Within DFT (r2SCAN), a (100) slab of tetragonal Ni$_{2}$CuIn (I4/mmm) (3.8 Å film) is found to have a mean distance to the nearest neighbour of 2.462 Å, a distance between the film's outermost nuclei of 2.632 Å and a shortest distance between two atoms of 2.414 Å. Lanthanum replacing calcium in monoclinic ordered Sr$_{0.5}$Ca$_{0.5}$O$_{2}$ (C2) (1 in 9) was studied in DFT (r2SCAN), where its lattice constant a equals 7.046 Å, its lattice constant b equals 3.740 Å, its lattice constant c equals 7.305 Å, its mean distance from the doped site to its 8 nearest neighbours equals 2.483 Å and its change in volume per atom equals 1.529 %. Within PET-MAD-S 1.6 (machine-learned potential), the neutral silver vacancy in orthorhombic RuAg$_{2}$Zn$_{5}$ (Fmmm) (32-atom cell, from the pure elements) is found to have a formation energy of 0.5 eV. Within hybrid DFT (HSE06), orthorhombic Sr$_{4}$RuMnO$_{8}$ (Cmmm) (remark: not the ground state) is found to have a density of states within about 0.4 eV of the Fermi level of 0.101 states/eV per atom, a spin polarisation near the Fermi level of -7.55 % and a largest spin moment on one atom of 3.046 μB. Within DFT (r2SCAN), the (111) surface of Mg6In2N (Fm-3m) (5.1 Å film) is found to have a mean distance to the nearest neighbour of 2.369 Å, a distance between the film's outermost nuclei of 2.993 Å and a shortest distance between two atoms of 2.149 Å. Within DFT (r2SCAN), Sn substituting for Ta in Ta2O5 (Cmmm) (1 in 8) (remark: doubtful: the moment doesn't fit the electron count, so bands are partly filled on this k-mesh) is found to have a net spin moment of the cell of 0.552 μB and a largest spin moment on one atom of 0.053 μB. The (010) surface of K2AgVS4 (Fddd) (6.4 Å film) was studied in hybrid DFT (HSE06), where its surface energy equals 0.2 J/m2. Within vdW-DF-cx, MnFePtNi3 (P4mm) is found to have a net magnetic moment of 1.3 μB/atom. Within hybrid DFT (HSE06), tetragonal LiAgAl$_{2}$S$_{4}$ (I$\bar{4}$) is found to have a formation energy of -1.2 eV/atom. Within HSE12s, rhombohedral Ag$_{3}$PO$_{4}$ (R3c) is found to have a calculated band gap of 2.3 eV. Within PET-OMat-S (machine-learned potential), orthorhombic Ti$_{2}$MnPd$_{3}$Cd$_{2}$ (Fmmm) (remark: doubtful: the cell and its end members may not have kept one structure) is found to have an energy of mixing from TiMn2Cd and TiPd2Cd in the P4/mmm structure of 20.20 meV/atom. tetragonal Mg$_{4}$PdAl (I422) was studied in MS-B86bl, where its calculated band gap equals 0.0 eV. Within DFT (r2SCAN), the neutral sodium vacancy (6-fold site) in cubic Na$_{16}$Ba$_{6}$N (Im$\bar{3}$m) (46-atom cell) is found to have a density of states within about 0.4 eV of the Fermi level of 0.752 states/eV per atom. A (111) slab of fluorite-type NpH$_{2}$ (8.9 Å film) was studied in DFT (PBEsol) (remark: not the ground state), where its net magnetic moment equals 1.3 μB/atom. Within DFT (r2SCAN), MgCd2CuO4 (Cmmm) is found to have a formation energy of -1.4 eV/atom. The (010) surface of LuYO4 (Cm) (7.3 Å film) was studied in r2SCAN+D3(BJ)-ATM, where its electron affinity equals 1.2 eV.